## MoNi2Ga [P4/mmm]
r2SCAN results
ρ: 9.502 g/cc
nearest-neighbor distance averaged over all atoms: 2.522 Å
unit-cell parameter a: 2.673 Å
unit-cell edge length c: 6.923 Å
average of the 12 shortest interatomic distances from the Ga site: 2.544 Å

## Cu5Ge [R32, no. 155], +1.6% biaxial strain in the (0001) plane
r2SCAN-L results
V/N: 13 Å³/atom

## TaIr5 [Cmmm, no. 65], +0.75% biaxial strain in the (001) plane
SevenNet-0 (machine-learned potential) results
strain energy: 1.443 meV/atom
average in-plane stress (σ_xx + σ_yy)/2 (tensile > 0): 2.033 GPa

## CsScCdI6 [P312, no. 149]
GAM results
average electron effective mass: 1.09 m_0

## RhNiP [F-43m, no. 216]
PET-OMat-S (machine-learned potential) results
V/N: 13 Å³/atom

## CuSnO2 [P63/mmc]
PBEsol results
lowest optical-branch frequency at the BZ center (negative for an imaginary mode): 15.99 cm^-1

## LaYCuZn [F-43m, no. 216]
AM05 results
lowest optical-branch frequency at the BZ center (negative for an imaginary mode): 67.02 cm^-1

## A15 V3Pt [Pm-3n, no. 223], +0.8% biaxial strain in the (001) plane
HSE06 results
DOS within ~0.2 eV of E_F: 0.933 states/eV per atom
strain energy: 2.784 meV/atom
average in-plane stress (σ_xx + σ_yy)/2 (tensile > 0): 4.170 GPa

## MoCo2 [Immm, no. 71], +3% biaxial strain in the (001) plane
BLYP results
DOS within ~0.2 eV of E_F: 1.421 states/eV per atom
average v_F: 2.637 10⁵ m/s
spin polarisation near the Fermi level: -44.41 %
max. atomic spin moment m_s: 0.750 μ_B

## MoWGe4 [Cmmm, no. 65]
r2SCAN results
unit-cell parameter a: 4.696 Å
lattice constant b: 8.184 Å
unit-cell edge length c: 4.698 Å
ρ: 10.49 g/cc
nearest-neighbor distance averaged over all atoms: 2.666 Å
d_min(Mo–first shell): 2.696 Å

## AuCrSe2 [R3m, no. 160]
r2SCAN results
V/N: 21 Å³/atom

## ScInN2 [Pmn21, no. 31]
PET-OMAD-S (machine-learned potential) results
lowest optical-branch frequency at the BZ center (negative for an imaginary mode): 94.62 cm^-1
κ_l,avg (300 K): 34.54 W/m·K
κ_l,avg (300 K, no isotope scattering): 34.66 W/m·K

## Pt3Al [Pm-3m]
MACE-MPA-0 (machine-learned potential) results
remark: without LO-TO splitting
ω_max(Γ): 194 cm^-1

## As2SiO5 [Cmc21, no. 36]
MACE-MPA-0 (machine-learned potential) results
remark: doubtful: it relaxed to a cell whose proportions differ from the given one's by over 8%; without LO-TO splitting
ω_max(Γ): 1051 cm^-1

## In5Ni [P4/mmm, no. 123]
LDA results
DOS within ~0.2 eV of E_F: 0.546 states/eV per atom

## InAl2GaAsBi3 [Pm]
r2SCAN results
average of the 4 shortest interatomic distances from the Bi site: 2.770 Å